Simulation summary

When Ba1 O12 Sr1 Ta4 [P2/m] is calculated with r2SCAN (remark: doubtful: the cell and its end members may not have kept one structure), the mixing energy relative to BaTa₂O₆ and SrTa₂O₆ in the Pbam structure is 3.925 meV atom⁻¹.